Simulation summary

Crystal  Space group  Case  Theory  Remark  Result
MnCoPtPd  Pmm2  -0.5% uniaxial strain along [100]  PBE  -  cell length a 2.737 Å; b-axis lattice constant 3.711 Å; lattice constant c 5.483 Å; crystallographic density Dx 12.39 g/cc; avg. NN distance rNN 2.670 Å; minimum first-shell distance around Mn 2.691 Å
Hf2Zr2SnS10  P-3m1, no. 164  -0.75% biaxial strain in the (0001) plane  PET-OMAD-S+D3(BJ) (machine-learned potential)  -  total energy per atom referenced to zero strain 1.161 meV per atom; direction-averaged in-plane stress σip (positive for tension) -1.228 GPa
ordered CdS0.4Se0.6  I-4m2, no. 119  -  r2SCAN  doubtful: it includes the strain energy of another functional's geometry  formation energy from the elements -0.76 eV atom⁻¹
Al5InN6  P31m  +1.5% biaxial strain in the (0001) plane  PBE  -  cell length a 5.625 Å; lattice constant c 5.104 Å; crystallographic density Dx 3.963 g/cc; avg. NN distance rNN 1.932 Å; minimum first-shell distance around Al 1.893 Å; d_max from Al to its first coordination shell 1.966 Å